DFT results

compound & system & theory & remark & result \\
\hline
Ga at the coincidence interface of Mo(110) with N-terminated TiN(111) & one solute atom per 0.98 nm², matched at 14:13 surface cells, rotated by 0.8°, TiN strained by 0.2% and -2.7% & RPBE & not checked against measurements; an idealized interface, with no sites tried inside the TiN & E_seg,min (from a bulk Mo substitutional site, negative if bound) -0.24 eV \\
Sn at the Σ3 (111)[1-10] symmetric tilt grain boundary in bcc Mo & substituting for Mo 1.9 Å from the boundary plane, one solute atom per 0.69 nm² & DFT (r2SCAN) & this method missed its lab check & solute segregation energy, referenced to a substitutional site in bulk Mo (negative values favour segregation) -0.60 eV \\